Calculated properties

hexagonal Ti(0001)/tetragonal MoSi$_{2}$(110) interface; r²SCAN+rVV10; work per unit area to separate the interface into two free surfaces 4.69 J m-2; minimum distance across the interface d$_{min}$ 2.44 angstrom; interfacial contact potential 0.474 eV
Fd-3m La2Hf2O7(110) on R-3m RbLaSe2(0001); r²SCAN+rVV10 with HSE06 band edges; hole barrier from La$_{2}$Hf$_{2}$O$_{7}$ into RbLaSe$_{2}$ -2.66 eV; electron barrier from RbLaSe$_{2}$ into La$_{2}$Hf$_{2}$O$_{7}$ 0.370 eV
CaFI/MoSe$_{2}$ heterobilayer; r²SCAN+rVV10; binding energy between the layers 12.5 meV/Å^2; interfacial distance 3.72 angstrom; interfacial dipole step ΔV -0.0951 eV
TiSi$_{2}$(021) (Cmcm)/Mn5Si3-type Y$_{5}$Si$_{3}$(10$\bar{1}$0) interface; r²SCAN+rVV10; work per unit area to separate the interface into two free surfaces 2.71 J m-2; minimum distance across the interface d$_{min}$ 2.41 angstrom; interfacial contact potential 1.91 eV
hexagonal MoTe$_{2}$(0001)/orthorhombic SrCO$_{3}$(001) interface; r²SCAN+rVV10; work per unit area to separate the interface into two free surfaces 0.307 J m-2; minimum distance across the interface d$_{min}$ 3.31 angstrom; interface dipole barrier 0.450 eV
SiGe(110) contacted by Rh; r²SCAN with HSE06 band edges; Schottky barrier Φ$_{n}$ 0.716 eV; Schottky barrier Φ$_{p}$ 0.319 eV
half-Heusler YPtSb(110)/rhombohedral MgAl$_{2}$Se$_{4}$(0001) interface; r²SCAN+rVV10; work per unit area to separate the interface into two free surfaces 0.357 J m-2; minimum distance across the interface d$_{min}$ 2.94 angstrom; interface dipole barrier 0.395 eV
InGaAs (In fraction 0.5)/MgSTe (Te fraction 0.25) heterostructure, (110) orientation, at the in-plane lattice constant of In$_{0.4375}$Al$_{0.5625}$As; HSE06 + SOC (remark: this method failed a lab check: barrier for electrons); electron barrier from In$_{0.5}$Ga$_{0.5}$As into MgS$_{0.75}$Te$_{0.25}$ 1.01 eV
Ti(10$\bar{1}$1)/1L-PdSe$_{2}$; r²SCAN+rVV10 with HSE06 band edges (remark: the sheet didn't stay whole; this method failed a lab check: a barrier's change between two contacts, against spectra); Schottky barrier Φ$_{n}$ 1.16 eV; Schottky barrier Φ$_{p}$ 1.08 eV
P63/mmc MoTe2(0001) on Fm-3m ScN(100); r²SCAN+rVV10; work per unit area to separate the interface into two free surfaces 0.542 J m-2; minimum distance across the interface d$_{min}$ 3.20 angstrom; interface dipole barrier 0.396 eV
P6/mmm AlB2(0001) on Fm-3m Cu(100), fit 3; r²SCAN+rVV10; work per unit area to separate the interface into two free surfaces 3.32 J m-2; minimum distance across the interface d$_{min}$ 2.41 angstrom; interfacial contact potential -0.130 eV
monoclinic XeF$_{4}$(11$\bar{1}$)/zircon-type ZrSiO$_{4}$(110); r²SCAN+rVV10 with HSE06 band edges; hole barrier from XeF$_{4}$ into ZrSiO$_{4}$ -0.471 eV; electron barrier from ZrSiO$_{4}$ into XeF$_{4}$ -2.31 eV
P-3m1 ZrSe2(0001) on P63/mmc WSe2(0001); r²SCAN+rVV10 with HSE06 band edges; hole barrier from ZrSe$_{2}$ into WSe$_{2}$ -0.561 eV; electron barrier from WSe$_{2}$ into ZrSe$_{2}$ -1.13 eV
413 MAX phase AlTi$_{4}$N$_{3}$(0001)/MAX-phase Ti$_{2}$AlN(0001) interface; r²SCAN+rVV10; work per unit area to separate the interface into two free surfaces 5.44 J m-2; minimum distance across the interface d$_{min}$ 2.96 angstrom; interfacial contact potential 0.0117 eV
P63/mmc Re(0001) on P-6m2 InSe(0001); r²SCAN+rVV10 with HSE06 band edges (remark: this method failed a lab check: a barrier's change between two metals on one substrate); Schottky barrier Φ$_{n}$ -0.0675 eV; Schottky barrier Φ$_{p}$ 1.17 eV
P4/nmm WO3(001) on Fd-3m MgIn2S4(100); r²SCAN+rVV10; work per unit area to separate the interface into two free surfaces 1.11 J m-2; minimum distance across the interface d$_{min}$ 1.99 angstrom; interface dipole barrier -0.248 eV